DFT results

Compound & Space group & Case & Functional & ΔE_sub [eV] \\
\hline
CdCu2SiS4 & Pmn21, no. 31 & Au_Si, 1-in-4 replacement & r²SCAN+rVV10 & 3.70 \\